Simulation summary

Compound	Symmetry	Theory	Shear modulus [GPa]	E-modulus [GPa]
Cs3TiF7	P4/mbm	r2SCAN+rVV10	12	32
Mg4 N2 S1	Fd-3m	r2SCAN+rVV10	51	131
B3 C1 N3	Cc	r²SCAN	94	227
Bi3 Nd4 Te1	I4/mmm	r2SCAN+rVV10	35	88
Mo1 O6 Rh2	P42/mnm	r2SCAN+U	101	269
B1 Sb3 Ti5	P63/mcm	r²SCAN	84	207
Cr1 Ga3 O6	P-4m2	r2SCAN+U	84	218
In1 Ir1	Cmcm	r²SCAN	42	117
stannite-type Cu2ZnSiTe4	-	GGA-PBEsol	27	69
Ba4RhPt3Si3Sb	R3	r²SCAN	26	70
La16 Ni8 O33	I-4	r²SCAN	69	175
Cu3 Ge2 Nb2 O12	P1	r2SCAN+U	53	138
Mo5 O18 Sm6 W1	P21	r2SCAN+U	70	188
F6 In1 Lu1	Pmn21	r²SCAN	52	131
Ba1 Li1 Mg2 Mn1 O12 P2	P-3	r2SCAN+rVV10	40	97
RbZnHTe	P21/m	r²SCAN	8	20